DFT results

rVV10 gives monoclinic C6H4N2O (space group #14) (remark: doubtful) an electron effective mass of 4.55 electron masses.
MS-B86bl predicts that trigonal Se2Te4Ti2Zr (space group #156) (biaxial ε∥ = -0.8%, (0001) plane) has a density of states within about 0.2 eV of the Fermi level of 0.526 states/eV per atom.
BEEF-vdW predicts that orthorhombic AsRhS (space group #31) has a formation energy of -0.57 eV per atom.
HSE06 gives rhombohedral Mg2S4Se3Zn5 (space group #160) a calculated band gap of 2.78 eV.